crystal  symmetry  method  result  measured
NiRhIr2Pt2  P2/m  DFT-LDA  density 19.16 g/cm^3; decomposition energy ΔEd (compound minus competing phases) 45 meV/atom; density of states at the Fermi energy 1.35 per eV per atom  -
NaNi17CuIn36Sn5  P1  r2SCAN meta-GGA  density 8.25 g/cm^3; decomposition energy ΔEd (compound minus competing phases) 26 meV/atom; cohesive energy 3.27 eV per atom; density of states at the Fermi energy 0.20 per eV per atom  -
CsBa3Si4  P21/m  r2SCAN+rVV10  density 4.21 g/cm^3; decomposition energy ΔEd (compound minus competing phases) 70 meV/atom; cohesive energy 3.74 eV per atom; density of states at the Fermi energy 0.39 per eV per atom  -
Cs3Li2CuTe3  Cmme  r2SCAN+rVV10  density 4.79 g/cm^3; decomposition energy ΔEd (compound minus competing phases) 46 meV/atom; cohesive energy 2.96 eV per atom  -
CoRu2Pt2Al4  I4/mmm  r2SCAN meta-GGA  density 10.53 g/cm^3; decomposition energy ΔEd (compound minus competing phases) 168 meV/atom; cohesive energy 5.51 eV per atom; density of states at the Fermi energy 0.40 per eV per atom  -
CuMg2InSe4  Cm  r2SCAN+rVV10  density 4.48 g/cm^3; decomposition energy ΔEd (compound minus competing phases) 45 meV/atom; cohesive energy 3.61 eV per atom  -
beta-Mg2V2O7  -  r2SCAN meta-GGA  density 3.29 g/cm^3; decomposition energy ΔEd (compound minus competing phases) 9 meV/atom; cohesive energy 5.74 eV per atom  density 3.1 g/cm³ (triclinic)
La5Ni3Ga2Si3BrF  R3m  r2SCAN meta-GGA  density 5.94 g/cm^3; decomposition energy ΔEd (compound minus competing phases) 48 meV/atom; cohesive energy 4.91 eV per atom; density of states at the Fermi energy 0.59 per eV per atom  -
ScAl2Si2  P-3m1  r2SCAN meta-GGA  density 2.79 g/cm^3; cohesive energy 4.43 eV per atom; density of states at the Fermi energy 0.339 per eV per atom  -
LiNi2AlO6  C2/m  r2SCAN+U+rVV10  density 4.27 g/cm^3; decomposition energy ΔEd (compound minus competing phases) 82 meV/atom  -
Sc2Hf4Pd16Si7  P4/mmm  DFT-LDA  density 10.50 g/cm^3; decomposition energy ΔEd (compound minus competing phases) 40 meV/atom; density of states at the Fermi energy 0.40 per eV per atom  -
Ag23PbHgO4(PO4)7  P1  r2SCANh  density 6.75 g/cm^3  -
Zr4Ti3Ge2C6  P63/mmc  r2SCAN meta-GGA  density 6.04 g/cm^3; decomposition energy ΔEd (compound minus competing phases) 95 meV/atom; cohesive energy 6.83 eV per atom; density of states at the Fermi energy 0.16 per eV per atom  -
SrYO  C2/m  r2SCAN+rVV10  density 3.29 g/cm^3; decomposition energy ΔEd (compound minus competing phases) 77 meV/atom; cohesive energy 5.15 eV per atom; density of states at the Fermi energy 0.68 per eV per atom  -
BaLaPdAu  Pmmn  r2SCAN+rVV10  density 8.37 g/cm^3; decomposition energy ΔEd (compound minus competing phases) 38 meV/atom; cohesive energy 4.43 eV per atom; density of states at the Fermi energy 0.62 per eV per atom  -
NH4AgZn2F6  Pmn21  r2SCAN meta-GGA  density 4.70 g/cm^3; decomposition energy ΔEd (compound minus competing phases) 32 meV/atom; cohesive energy 3.46 eV per atom  -
Ag4CdO5  I4/m  r2SCAN meta-GGA  density 8.32 g/cm^3; decomposition energy ΔEd (compound minus competing phases) 102 meV/atom; cohesive energy 2.95 eV per atom; density of states at the Fermi energy 0.53 per eV per atom  -
Mg3Rh4Pd2Ga2Sb  I4/mmm  DFT (PBEsol)  density 8.92 g/cm^3; density of states at the Fermi energy 0.34 per eV per atom  -
La3Y2Pt3  P63/mcm  r2SCAN meta-GGA  density 9.28 g/cm^3; decomposition energy ΔEd (compound minus competing phases) 30 meV/atom; cohesive energy 5.65 eV per atom; density of states at the Fermi energy 0.90 per eV per atom  -
LuYO3  P63cm  r2SCAN meta-GGA  density 7.18 g/cm^3; cohesive energy 7.20 eV per atom  -
KLa4In2N3  R-3m  DFT (PBEsol)  density 5.96 g/cm^3; decomposition energy ΔEd (compound minus competing phases) 100 meV/atom; density of states at the Fermi energy 0.54 per eV per atom  -
Se2S7  P31  r2SCAN+rVV10  density 2.42 g/cm^3; decomposition energy ΔEd (compound minus competing phases) 39 meV/atom; cohesive energy 2.95 eV per atom  -
Si(CN2)2  I4122  r2SCAN meta-GGA  density 0.67 g/cm^3; decomposition energy ΔEd (compound minus competing phases) 274 meV/atom; cohesive energy 5.74 eV per atom  -
La2AlRhO6  R-3  r2SCAN meta-GGA  density 7.17 g/cm^3; decomposition energy ΔEd (compound minus competing phases) 18 meV/atom; cohesive energy 6.38 eV per atom  -
Sr3CaCu9Zn12N3  P4mm  r2SCAN meta-GGA  density 6.65 g/cm^3; decomposition energy ΔEd (compound minus competing phases) 78 meV/atom; cohesive energy 2.90 eV per atom; density of states at the Fermi energy 0.28 per eV per atom  -
TaIr5Zn2  I4/mmm  r2SCAN meta-GGA  density 18.56 g/cm^3; decomposition energy ΔEd (compound minus competing phases) 20 meV/atom; cohesive energy 6.29 eV per atom; density of states at the Fermi energy 0.37 per eV per atom  -
ScCo8Ru8InAl14  P-4m2  r2SCAN meta-GGA  density 7.35 g/cm^3; decomposition energy ΔEd (compound minus competing phases) 27 meV/atom; cohesive energy 5.11 eV per atom; density of states at the Fermi energy 0.30 per eV per atom  -
LiNH2  P-421m  vdW-DF3-opt2  density 1.27 g/cm^3; decomposition energy ΔEd (compound minus competing phases) 18 meV/atom  LiNH2 (I-4): density 1.18 g/cm³ (given as specific gravity)
In3W4Se11  P-3  vdW-DF3-opt2  density 7.57 g/cm^3; decomposition energy ΔEd (compound minus competing phases) 25 meV/atom  -
ZnSnF6  R-3  r2SCAN+rVV10  density 4.89 g/cm^3; decomposition energy ΔEd (compound minus competing phases) -73 meV/atom; cohesive energy 4.03 eV per atom  -
Ni3Si  P63/mmc  r2SCAN meta-GGA  density 8.13 g/cm^3; decomposition energy ΔEd (compound minus competing phases) 31 meV/atom; cohesive energy 5.06 eV per atom; density of states at the Fermi energy 0.49 per eV per atom  Ni3Si (cubic, Pm-3m): density 7.87 g/cm³ (calculated from X-ray lattice constants)
TiTa2Tl  P4/nmm  r2SCAN meta-GGA  density 12.89 g/cm^3; cohesive energy 5.58 eV per atom; density of states at the Fermi energy 1.089 per eV per atom  -